Computed values

NiAu4Cu3Sn4 in Pmmm, neutral Sn-on-Cu antisite (site 3 of 3), 24-atom cell by DFT-r2SCAN → mean radial displacement of the defect's first coordination shell (positive outward) 0.085 angstrom, maximum host-atom displacement Δr_max 0.160 angstrom
In2Al3As5 in Cm, neutral Al-on-As antisite (site 3 of 5), 30-atom cell by DFT-r2SCAN → mean radial displacement of the defect's first coordination shell (positive outward) 0.073 angstrom, maximum host-atom displacement Δr_max 0.157 angstrom
CdHgZn2Se4 in Pmm2, neutral cadmium vacancy defect, 32-atom supercell by DFT-r2SCAN → mean radial displacement of the defect's first coordination shell (positive outward) -0.192 angstrom, maximum host-atom displacement Δr_max 0.228 angstrom
Ti3Pt5 in P4/mmm, neutral platinum vacancy defect (next to 5 Pt and 5 Ti), 32-atom supercell by DFT-r2SCAN → mean radial displacement of the defect's first coordination shell (positive outward) -0.070 angstrom, maximum host-atom displacement Δr_max 0.216 angstrom